DFT results

r2SCAN gives a silicon–oxygen defect pair (Si_Ga–O_i) in ZnGaInO4 (space group P2/m, no. 10) (Ga and Zn ordered in rows, charge +1, C1 but nearly Cs symmetry, local vibrational mode: the highest of 4, mainly a stretch of O-O) (remark: its lab check passed, but had no case like this) an isotope shift of the harmonic wavenumber (¹⁸O in place of ¹⁶O at the defect's O) of -26.6 cm-1 and an isotope shift of the harmonic wavenumber (¹⁸O in place of ¹⁶O at an O 1.44 Å from the defect's O) of -28.8 cm-1.
optB88-vdW//r2SCAN+rVV10 gives the reaction O-[C5H13O2Si]* + Ru(EtCp)(dmpd) → O-Ru(EtCp)* + [C5H13O2Si]dmpd (Ru(EtCp)(dmpd) = (2,4-dimethylpentadienyl)(ethylcyclopentadienyl)ruthenium) at a full inhibitor layer of trimethoxy(propyl)silane (bound by Si(nPr)(OMe)3 + H* → SiC5H13O2* + CH4O; 2.8 per nm²), less one molecule per cell, on amorphous SiO2 with 4.1 OH per nm² (1.45 nm² cell) (remark: not checked against measurements; one patch of a glass that a learned potential made; the slab has a lower form) a reaction energy (from the separated reactants to the adsorbed products) of 1.65 eV.